Simulation summary

Crystal; Case; Method; Remark; Result
otherwise chlorine-terminated Si(001)-2×1 surface; reaction Ge2H6(g) → Ge2H5* + H* (dissociative adsorption) at the two atoms of one dimer (bare Si and bare Si), 2.36 nm² cell; r2SCAN+rVV10; -; "zero-point correction to the activation barrier (from the adsorbed state) -0.04 eV; zero-point correction to the transition-state energy (relative to the separated reactants) -0.02 eV; zero-point correction to the adsorption energy before reaction 0.02 eV; zero-point correction to the reaction energy (from the separated reactants to the product) 0.06 eV"
clean Si(001)-2×1; "reaction GeH4(g) → GeH3* + H* (dissociative adsorption; GeH3 goes to the Si atom and H to the As atom) at the two atoms of one dimer (bare Si and bare As), 2.36 nm² cell"; r2SCAN+rVV10; -; "zero-point correction to the activation barrier (from the adsorbed state) -0.08 eV; zero-point correction to the transition-state energy (relative to the separated reactants) -0.09 eV; zero-point correction to the adsorption energy before reaction -0.01 eV"
β-Si3N4(0001) with 6.0 NH2 and 6.0 NH per nm²; "reaction N-Hf(NMe2)3* + NH3 + NH3 → N-Hf(NH2)(NMe2)2* + HNMe2 + NH3 (co-reactant's ligand exchange; following N-H* + Hf(NMe2)4 → N-Hf(NMe2)3* + HNMe2; the grafted Hf is bonded to one NH and one NH2 of the surface), 1.50 nm² cell"; r2SCAN+rVV10; -; "zero-point correction to the activation barrier (from the adsorbed state) -0.20 eV; zero-point correction to the transition-state energy (relative to the separated reactants) -0.01 eV; zero-point correction to the co-adsorption energy of both molecules before reaction 0.19 eV; zero-point correction to the reaction energy (from the separated reactants to the separated products) 0.08 eV"
otherwise H-passivated Ge(001)-2×1 surface; reaction Ge2H6(g) → GeH3* + GeH3* (dissociative adsorption) at the two atoms of one dimer (bare Ge and bare Ge), 2.56 nm² cell; r2SCAN+rVV10; -; "zero-point correction to the activation barrier (from the adsorbed state) -0.07 eV; zero-point correction to the transition-state energy (relative to the separated reactants) -0.06 eV; zero-point correction to the adsorption energy before reaction 0.01 eV"
clean Si(001)-(2×1) with a subsurface Ge atom under the reaction site; reaction SiH2Cl2(g) → SiHCl2* + H* (dissociative adsorption) at the two atoms of one dimer (bare Si and bare Si), 2.36 nm² cell; r2SCAN+rVV10; -; "zero-point correction to the activation barrier (from the adsorbed state) -0.02 eV; zero-point correction to the transition-state energy (relative to the separated reactants) -0.01 eV; zero-point correction to the adsorption energy before reaction 0.01 eV; zero-point correction to the reaction energy (from the separated reactants to the product) 0.02 eV"
Ir(111) with 1.0×10¹⁴ cm⁻² Br adsorbed on the terrace; etch step *Ir + *Br → IrBr(g) (the Ir is an adatom, and takes Br from the terrace), 1.02 nm² cell; r2SCAN+rVV10; -; zero-point correction to the activation barrier -0.01 eV
clean InN(0001)-(2×2) surface with In adatoms; "reaction SiH4(g) → SiH3* + H* (dissociative adsorption; SiH3 goes to the In adatom and H to the In rest atom) at an adatom and the nearest rest atom (bare In and bare In), 1.30 nm² cell"; r2SCAN+rVV10; other bonds change too; "zero-point correction to the activation barrier (from the adsorbed state) -0.07 eV; zero-point correction to the transition-state energy (relative to the separated reactants) -0.05 eV; zero-point correction to the reaction energy (from the separated reactants to the product) -0.04 eV"
clean GaAs(001)-β2(2×4); reaction Zn(CH3)2(g) → ZnCH3* + CH3* (dissociative adsorption) at the two atoms of one dimer (bare As and bare As), the dimer is a top one, 2.55 nm² cell; r2SCAN+rVV10; -; "zero-point correction to the activation barrier (from the adsorbed state) -0.02 eV; zero-point correction to the transition-state energy (relative to the separated reactants) 0.01 eV; zero-point correction to the adsorption energy before reaction 0.02 eV; zero-point correction to the reaction energy (from the separated reactants to the product) 0.06 eV"
SiO2(101) surface (α-cristobalite) bearing 4.9 OH/nm² as single silanols; "reaction O-SiH3* + H2O2 → O-SiH2(OH)* + H2O (oxidant's insertion; following O-H* + SiH3(NiPr2) → O-SiH3* + HNiPr2; the grafted Si is bonded to one O of the surface), 1.63 nm² cell"; r2SCAN+rVV10; -; "zero-point correction to the activation barrier (from an intermediate) -0.05 eV; zero-point correction to the transition-state energy (relative to the separated reactants) 0.00 eV; zero-point correction to the adsorption energy before reaction 0.07 eV; zero-point correction to the reaction energy (from the separated reactants to the separated products) 0.06 eV"
Pt(111), with a quarter layer of O in fcc hollows (2×2); reaction RuCp2 → C10H9Ru* + H* (dissociative adsorption), 1.07 nm² cell; r2SCAN+rVV10; "its electronic state is in doubt; the saddle covers only a later part of the step"; "zero-point correction to the activation barrier (from the start of the path) -0.05 eV; zero-point correction to the transition-state energy (relative to the separated reactants) -0.16 eV"
Ru(0001) with 4.0×10¹⁴ cm⁻² Cl adsorbed on the terrace; etch step *RuO2Cl + *Cl → RuO2Cl2(g) (the Ru is an adatom, and takes Cl from the terrace), 1.01 nm² cell; r2SCAN+rVV10; -; "zero-point correction to the activation barrier -0.02 eV; zero-point correction to the reaction energy (to the separated products) -0.02 eV"
bare monoclinic HfO2(-111); reaction SiMe3Cl → SiMe3* + Cl* (dissociative adsorption), 1.31 nm² cell; r2SCAN+rVV10; -; "zero-point correction to the activation barrier (from the adsorbed state) -0.02 eV; zero-point correction to the transition-state energy (relative to the separated reactants) -0.02 eV; zero-point correction to the adsorption energy before reaction 0.00 eV; zero-point correction to the reaction energy (from the separated reactants to the product) 0.00 eV"